Calculated properties

| Crystal | Symmetry | Case | experimental value | Theory | Remark | Result |
|---|---|---|---|---|---|---|
| ordered Cd0.25Hg0.25Zn0.5S | P3m1 | +1.2% biaxial strain in the (0001) plane | - | GGA-PBEsol | - | volume per atom 22.4 A^3/atom |
| BiSbBr6 | - | sheet | - | DFT-LDA | - | EA 4.47 eV |
| w-boron nitride | - | - | BN (h-BN, P63/mmc): band gap = 5.9 eV (approximate) | GGA-PBEsol | - | calculated band gap 4.92 eV |
| PbFeO2 | P4/mmm | - | - | MACE-MPA-0 (machine-learned potential) | doubtful: it relaxed to a cell whose proportions differ from the given one's by over 8%; without LO-TO splitting | highest phonon wavenumber at q = 0 (without LO–TO splitting) 414 cm^-1 |